DFT results

With PBEsol on HSE06 geometries, we obtain for a nitrogen dopant on an oxygen site next to a titanium dopant on a hafnium site in monoclinic hafnium(IV) oxide (space group No. 14) (charge 0, spin 1/2, on the O site with 3 Hf at a mean 2.08 Å, about C1 symmetry, nucleus: Hf with 6 O at 2.02 to 2.27 Å and 1 N at 2.22 Å, 2.22 Å from the atom with the most spin) (remark: this charge is never the stable one) a net unpaired spin inside the atomic Voronoi polyhedron of -0.004 electrons.

With r²SCAN on HSE06 geometries, we obtain for a silver dopant on a silicon site in 4H-carborundum (4H polytype, charge 0, spin 3/2, on the hexagonal site of Si, about C3v symmetry, nucleus: C with 3 Si at 1.85 Å and 1 Ag at 2.15 Å, 2.15 Å from the atom with the most spin, mean of 4 alike) a net unpaired spin inside the atomic Voronoi polyhedron of 0.431 electrons.